DFT results

crystal	case	theory	remark	IR intensity per cell with the field normal to the surface [km/mol]
bare Si(001)-2×1	band of the rock of SiH2 bonded to two Si (mixed with the wag of H bonded to two Si; motion of the slab's own bonds; one mode per cell) at the reacting site after the step Si2H6(g) → Si2H5* + H* (at the two atoms of one dimer (bare Si and bare Si)), computational cell 2.4 nm² in area	r²SCAN+rVV10	not checked against measurements; this method's intensities are noisy on Si and Ge, and weak ones by twofold or more; the product may have lower forms	1.1
amorphous SiO2 with 4.1 OH per nm²	band of the bend of OH bonded to Si (mixed with the motion of the slab's own bonds; Si-O stretch of OH bonded to Si; the 3rd highest in wavenumber of 4 such; one mode per cell) at the reacting site before the step O-H* + Hf(NEtMe)4 → O-Hf(NEtMe)3* + HNEtMe, 1.5 nm² cell	PBEsol	not checked against measurements; one small patch, and a learned potential made the glass; less sure, as it couples to atoms that were held	55